{"formula": "Ti6Pb2O", "sg": "P-3m1", "case": "(10-10) surface, 5.1 Å film", "xc": "r²SCAN", "electronic DOS in a window of about ±0.2 eV centered on the Fermi energy [states/eV per atom]": 1.196}